DFT results

crystal	system	method	magnetic moment within the AlF's atomic spheres (at 16.58 fs) [μB]	magnetic moment within the AlF's atomic spheres (at 35.56 fs) [μB]	magnetic moment within the AlF's atomic spheres (at 58.45 fs) [μB]	magnetic moment within the AlF's atomic spheres (at 84.6 fs) [μB]	magnetic moment within the AlF's atomic spheres (at 120.56 fs) [μB]	magnetic moment within the AlF's atomic spheres (at 166.33 fs) [μB]
F/Al(110) at a coverage of 2.2 atoms/nm²	recoil ejection of AlF from the surface, 2.483 eV of recoil energy imparted along the outward normal to the entire AlF moiety, attached via 7 Al–Al bonds with its Al lying 1.67 Å beneath the topmost atom, 0.90 nm² simulation cell, 0 K, single run	r²SCAN molecular dynamics	0.00	0.00	0.00	0.00	0.00	0.00